Simulation summary

RPBE//rev-vdW-DF2 predicts that SiH₂Cl on δ-Ni₂Si(100) in the b < a < c setting, Ni-terminated, precovered with CH₂CHCH₂ (2.9 nm⁻²) (1.05 nm² of surface per periodic cell) (remark: the same calculation in rev-vdW-DF2 missed its lab check on clean surfaces; the layer rearranges into a higher form than its reference, and a lower one may exist) has a formation energy taking SiH₄(g), HCl(g) and H₂(g) as reference states of -1.00 eV and a weakening of adsorption relative to the clean surface (positive if weaker) of 0.93 eV.

rev-vdW-DF2 predicts that OH adsorbed on Ir(211) already carrying 14.6 F adatoms per square nanometre (1.09 nm² of surface per periodic cell) (remark: this method missed its lab check on clean surfaces; the layer rearranges into a higher form than its reference, and a lower one may exist; the layer has a lower arrangement that the search missed) has an energy of formation from H₂O(g) and H₂(g) of 0.30 eV and a weakening of adsorption relative to the clean surface (positive if weaker) of 0.98 eV.

optB88-vdW//rev-vdW-DF2 gives CH2CH2I adsorbed on Mo(110) precovered with 2.3 (Cp) per nm² (1.75 nm² cell) (remark: the same calculation in rev-vdW-DF2 missed its lab check on clean surfaces; an adsorbed state may be short-lived) a formation energy taking CH₄(g), HI(g) and H₂(g) as reference states of 0.64 eV.

rev-vdW-DF2 gives adsorbed CH₃O on the rhodium (111) surface already bearing 1.9 methylcyclopentadienyl groups per square nanometer (1.57 nm² of surface per periodic cell) (remark: this method missed its lab check on clean surfaces) a formation energy taking CH₄(g), H₂O(g) and H₂(g) as reference states of 1.00 eV.

rev-vdW-DF2 gives CH3C(CH)CH3 adsorbed on Al-terminated D023-ZrAl3(110) (remark: this method missed its lab check) an energy of formation from CH₄(g) and H₂(g) of 2.75 eV.

rev-vdW-DF2 predicts that SiH₃SiHSiH₃ on the Si-terminated (111) facet of TiSi₂ (C54 structure) after preadsorption of 3.7 N(CH₃)₂ per nm² (1.36 nm² of surface per periodic cell) (remark: this method missed its lab check on clean surfaces; the surface itself rearranges; the layer rearranges into a higher form than its reference, and a lower one may exist) has an energy of formation from SiH₄(g) and H₂(g) of 0.15 eV and a weakening of adsorption relative to the clean surface (positive if weaker) of 0.89 eV.

rev-vdW-DF2 gives TaCp(NH) adsorbed on N-terminated ε-TaN(10-11) (remark: this method missed its lab check) a formation energy ΔEf with respect to solid tantalum and gaseous CH₄, NH₃ and H₂ of 2.26 eV.

HSE06 (relaxed in HSE06) gives low-density amorphous InGaZnO₄ (mass density 5.24 g/cm³) containing an O_i defect (relative to (1/2)O₂ with EF at the CB minimum, site whose relaxed q = 0 state is a peroxy group, bonds in Å: first O to Ga 1.89 and Zn 2.11, second O to Ga 1.93 and Zn 2.18) (remark: a learned potential made the glass; not checked against measurements, and a related check on crystals missed; one site in one model; includes a lasting rearrangement of the glass) a defect formation energy, q = -2 of -1.60 eV.

RPBE//rev-vdW-DF2 gives atomic H adsorbed on Al/Ni-terminated NiAl(110) precovered with 2.4 acac per nm² (1.64 nm² cell, acac: acetylacetonate) (remark: the same calculation in rev-vdW-DF2 missed its lab check on clean surfaces; the layer rearranges into a lower form than its reference) a ΔE_form, H₂(g) reference of -0.24 eV.

HISS predicts that Hf on Si's site near the interface of monoclinic HfO2(001) on amorphous SiO2 (1.6 Å into the amorphous SiO2 from interface 2, at a site bonded to 4 O, Fermi level at the VBM of monoclinic HfO2, against hcp Hf and Si) (remark: one site in one model; includes a wider rearrangement of the stack; its depth differs with its charge; a hybrid's energy for a metal is a doubtful reference; not checked against measurements) has a formation energy (q = +1) of -0.04 eV.

HISS predicts that interstitial O in amorphous Ga-Zn-O with an Ga/Zn atomic ratio of 2/1 (at a site where it rests at charge 0 as a peroxide ion, with O bonded to Ga at 1.95 Å, Zn at 2.03 Å, Ga at 2.03 Å, and O bonded to Ga at 1.99 Å, Zn at 2.22 Å, Fermi level at the conduction band minimum, against ½O2) (remark: a learned potential made the glass; not checked against measurements, and a related check on crystals missed; a single hole may be bound too weakly; one site in one model; a lower form of another sort isn't counted) has a defect formation energy, q = -1 of -0.12 eV.

r²SCAN+rVV10//rev-vdW-DF2 predicts that SiCl on the Si-terminated tetragonal WSi₂(112) surface at an initial O coverage of 12.1 atoms/nm² (1.24 nm² of surface per periodic cell) (remark: the same calculation in rev-vdW-DF2 missed its lab check on clean surfaces; the surface itself rearranges; the layer rearranges into a higher form than its reference, and a lower one may exist; an adsorbed state may be short-lived; may include a further rebuilding of the surface) has a formation energy taking SiH₄(g), HCl(g) and H₂(g) as reference states of -0.88 eV and a weakening of adsorption relative to the clean surface (positive if weaker) of 0.28 eV.

r²SCAN predicts that an O vacancy near the interface of amorphous SiO2 on β-Ga2O3(-201) (1.7 Å into the β-Ga2O3 from interface 1, at a site bonded to 3 Ga, Fermi level at the VBM of β-Ga2O3, against O2 molecules) (remark: one site in one model; not checked against measurements) has a formation energy (q = +1) of 2.17 eV and a formation energy (q = 0) of 4.16 eV.

r²SCAN+rVV10//rev-vdW-DF2 gives Ir(Me-amd) adsorbed on Si-terminated IrSi(011) (axes b < a < c) precovered with 15.3 Si per nm² (1.57 nm² cell, Me-amd: N,N'-dimethylacetamidinate) (remark: the same calculation in rev-vdW-DF2 missed its lab check on clean surfaces; the surface itself rearranges; the layer rearranges into a higher form than its reference, and a lower one may exist; the layer is metastable) a formation energy ΔEf with respect to solid iridium and gaseous CH₄, NH₃ and H₂ of 1.95 eV and a weakening of adsorption relative to the clean surface (positive if weaker) of -1.72 eV.

HSE06 gives an As vacancy near the heterointerface of In₀.₅Ga₀.₅As grown pseudomorphically on InP(001) (3.7 Å into the In0.5Ga0.5As from interface 1, at a site bonded to 2 Ga + 2 In, Fermi level at the VBM of In0.5Ga0.5As, against grey As) (remark: one site in one model; not checked against measurements) a formation energy (q = +3) of 2.63 eV, a formation energy (q = +2) of 2.69 eV, a formation energy (q = +1) of 2.15 eV, a formation energy (q = 0) of 2.94 eV and a formation energy (q = -2) of 4.78 eV.

HISS gives a near-interface interstitial H atom in the HfO₂-on-GaN(0001) stack (1.3 Å into a-HfO₂, interface 1 = Ga-face (0001) GaN in contact with HfO₂, 1 O bonding in the +1 charge state, 2 Hf bonding in the -1 charge state, Fermi energy at the GaN VBM, H₂ molecules as reference) (remark: one site in one model; includes a wider rearrangement of the stack; not converged with the cell's size; not checked against measurements) a formation energy (q = -1) of 3.46 eV.

r²SCAN+rVV10//rev-vdW-DF2 predicts that CH₂CH₂OH adsorbed on the Ru(0001) surface precovered with 2.9 × 10^14 PF₃/cm² (1.02 nm² of surface per periodic cell) (remark: the same calculation in rev-vdW-DF2 missed its lab check on clean surfaces) has a formation energy taking CH₄(g), H₂O(g) and H₂(g) as reference states of 1.06 eV and a weakening of adsorption relative to the clean surface (positive if weaker) of -0.12 eV.

optB88-vdW//rev-vdW-DF2 gives SiI₂N(CH₃)₂(ads) on HfSi(210) (Si-term., b < c < a) (remark: the same calculation in rev-vdW-DF2 missed its lab check; some starts fell apart, so it may be short-lived) a ΔEf (references: CH₄(g), NH₃(g), SiH₄(g), HI(g), H₂(g)) of -2.61 eV.

HSE06 predicts that V_O near the GeO₂/Ge(111) interface (a-GeO₂, 3.6 Å from interface 1, 2-Ge-bonded site, EF at Ge VBM, chemical potential from the O₂ molecule) (remark: one site in one model; not checked against measurements) has a formation energy (q = 0) of 3.10 eV, a formation energy (q = -1) of 4.69 eV and a formation energy (q = -2) of 5.89 eV.

HSE06 predicts that arsenic vacancy near the interface of (110)-oriented GaAs with HfO₂ (3.1 Å into the GaAs from interface 1, the upper (110) face of GaAs against HfO2, at a site bonded to 4 Ga, Fermi level at the VBM of GaAs, against grey As) (remark: one site in one model; the defect moves or rebonds away from this site; not checked against measurements) has a formation energy (q = +1) of 1.70 eV, a formation energy (q = 0) of 2.50 eV, a formation energy (q = -1) of 2.88 eV and a formation energy (q = -2) of 4.24 eV.

RPBE//rev-vdW-DF2 predicts that CCHCO adsorbed on Pt(111) (remark: the same calculation in rev-vdW-DF2 missed its lab check) has a formation energy taking CH₄(g), H₂O(g) and H₂(g) as reference states of 4.93 eV.

r²SCAN+rVV10//rev-vdW-DF2 gives adsorbed SiH₃SiH₂SiH₂ on iPr-dad-precovered (0.6 nm⁻²) Co/Si-terminated CoSi(100) (1.56 nm² cell, iPr-dad: 1,4-diisopropyl-1,4-diazabutadiene) (remark: the same calculation in rev-vdW-DF2 missed its lab check on clean surfaces; an adsorbed state may be short-lived; the slab's lower magnetic state isn't used) an energy of formation from SiH₄(g) and H₂(g) of -4.03 eV.

r²SCAN gives an interstitial H atom near the interface of In₀.₅Ga₀.₅P strained in-plane to GaAs(001) (5.3 Å into the In0.5Ga0.5P from interface 1, bonded to 1 P at charge +1, bonded to 1 Ga at charge -1, Fermi level at the VBM of GaAs, against H2 molecules) (remark: one site in one model; not checked against measurements) a formation energy (q = 0) of 1.76 eV.

r²SCAN+rVV10//rev-vdW-DF2 predicts that SiH2N(C(CH3)(NCH3))(CH3) adsorbed on Ni/Si-terminated NiSi(010) (axes b < a < c) (remark: the same calculation in rev-vdW-DF2 missed its lab check) has an energy of formation from CH₄(g), NH₃(g), SiH₄(g) and H₂(g) of 1.89 eV.

HSE06 predicts that an O vacancy near the interfaces of Hf₀.₅Zr₀.₅O₂ over SiO₂ on Si(001) (1.7 Å into the amorphous Hf0.5Zr0.5O2 from interface 2, the first interface of SiO2 with Hf0.5Zr0.5O2, at a site bonded to 3 Hf, Fermi level at the VBM of Si, against O2 molecules) (remark: one site in one model; not converged with the cell's size; a lower structure may be missing; not checked against measurements) has a formation energy (q = +2) of 4.39 eV.

PBEsol on r²SCAN geometries predicts that a neutral Al-site vacancy in AlSc (space group Pm-3m, no. 221) (remark: not checked against measurements) has an E_form vs. elemental bulk Al of 1.51 eV.

HSE06 (relaxed in HSE06) gives a-In-Si-Zn-O (In:Si:Zn = 3:1:2) containing an H_i defect (averaged over sites, Fermi level at EC, chemical potential from ½H₂) (remark: a learned potential made the glass; not checked against measurements) a defect formation energy, q = +1 of -0.63 eV and a defect formation energy ΔEf(q = -1) with q = -1 limited to hydride geometries of 0.91 eV.

HISS gives a gallium vacancy near the interface of SiO₂ with the two polar faces of GaN (5.9 Å deep into the GaN at interface 1 (Ga-face (0001) GaN vs SiO₂), site with 4 N neighbours, Fermi energy at the GaN VBM, α-Ga as the Ga reservoir) (remark: one site in one model; the defect moves or rebonds away from this site; a hybrid's energy for a metal is a doubtful reference; not checked against measurements) a formation energy (q = +2) of 6.35 eV.

HSE06 predicts that Zn substituting for Si near the a-SiO₂/a-InGaZnO₄ interface (1.0 Å into the amorphous SiO2 from interface 1, at a site bonded to 4 O, Fermi level at the VBM of amorphous InGaZnO4, against hcp Zn and Si) (remark: one site in one model; not converged with the cell's size; a hybrid's energy for a metal is a doubtful reference; not checked against measurements) has a formation energy (q = 0) of 9.35 eV and a formation energy (q = -2) of 11.18 eV.

RPBE//rev-vdW-DF2 gives CH2CCHN adsorbed on Al/Cu-terminated θ-CuAl2(101) (remark: the same calculation in rev-vdW-DF2 missed its lab check; the surface itself rearranges) a formation energy taking CH₄(g), NH₃(g) and H₂(g) as reference states of 5.12 eV.

optB88-vdW//rev-vdW-DF2 predicts that Al(iPr-amd) adsorbed on Al/Cu-terminated η2-CuAl(001) (axes b < c < a) (iPr-amd: N,N'-diisopropylacetamidinate) (remark: the same calculation in rev-vdW-DF2 missed its lab check) has a formation energy ΔEf with respect to solid aluminum and gaseous CH₄, NH₃ and H₂ of 4.77 eV.

optB88-vdW//rev-vdW-DF2 predicts that Ni(tmeda)(C2H5)Cl adsorbed on Ni(111) (tmeda: tetramethylethylenediamine) (remark: the same calculation in rev-vdW-DF2 missed its lab check; some starts fell apart, so it may be short-lived) has an E_f [Ni(s)/CH₄(g)/NH₃(g)/HCl(g)/H₂(g) references] of 4.65 eV.